Computed values

intermetallic ScPdCu in I4mm / GGA-PBEsol (remark: without LO-TO splitting) / highest zone-center phonon frequency 245 cm⁻¹
CsNCO in R3m / vdW-DF2 (remark: without LO-TO splitting) / highest zone-center phonon frequency 2136 cm⁻¹
sodium aluminate in I-42d / DFT-LDA (remark: without LO-TO splitting) / highest zone-center phonon frequency 814 cm⁻¹
HfZrTi2Ni4Ge4 in Pm, +2.25% shear strain between [010] and [001] / GGA-PBEsol (remark: without LO-TO splitting) / highest zone-center phonon frequency 294 cm⁻¹
LiNbO2 in P63/mmc, +2% biaxial strain in the (10-10) plane, other dimensions held / HISS (remark: without LO-TO splitting) / highest zone-center phonon frequency 737 cm⁻¹
SrBiAgSe3 in Cmcm / r2SCAN meta-GGA (remark: without LO-TO splitting) / highest zone-center phonon frequency 166 cm⁻¹
CsTlIn2Br4 (cesium thallium indium bromide) in P2/m / AM05 (remark: without LO-TO splitting) / highest zone-center phonon frequency 97 cm⁻¹
intermetallic YPb2 in Cmcm / r2SCAN meta-GGA (remark: without LO-TO splitting) / highest zone-center phonon frequency 150 cm⁻¹
Au5In in R32 / PET-MAD-S 1.6 (machine-learned potential) (remark: without LO-TO splitting) / highest zone-center phonon frequency 125 cm⁻¹
P2Se in P2_1/m, +1.5% (001) biaxial strain / r²SCAN+D3(BJ) (remark: without LO-TO splitting) / highest zone-center phonon frequency 454 cm⁻¹
Sc4As3S in Cmmm, +1% (001) biaxial strain / PET-MAD-S 1.6 (machine-learned potential) (remark: without LO-TO splitting) / highest zone-center phonon frequency 255 cm⁻¹
cobalt distannide in I4/mcm, ε_[110] = -1.5%, uniaxial / HSE06 hybrid DFT (remark: without LO-TO splitting) / highest zone-center phonon frequency 237 cm⁻¹